First-principles data

Compound & Space group & System & Method & Remark & Result \\
\hline
Li$_{8}$N$_{2}$Te & #109 & S dopant on a N site, growth conditions most conducive to defect formation & r2SCAN with HSE06 band edges & further charges may be stable & defect formation energy of the +1 charge state for E$_{F}$ at the valence band edge -0.99 eV; defect formation energy of the 0 charge state for E$_{F}$ at the valence band edge 2.37 eV \\
AgCdInS$_{3}$ & #8 & Li dopant on a Cd site, growth conditions most conducive to defect formation & r2SCAN+rVV10 with HSE06 band edges & further charges may be stable & defect formation energy of the -1 charge state for E$_{F}$ at the valence band edge 0.93 eV \\